Simulation summary

[r2SCAN meta-GGA] Cd2HgS2Te (Imm2): formation energy = -0.55 eV/atom